Simulation summary

V_O+H near the SiO<sub>2</sub>/4H-SiC polar-face interfaces, depth 5.0 Å from interface 1 into amorphous SiO<sub>2</sub>, 4H-SiC Si face (0001) by HISS (remark: one site in one model; the same calculation in HSE06 missed its lab check) → +1/0 trap level above the valence band edge of 4H-SiC 1.95 eV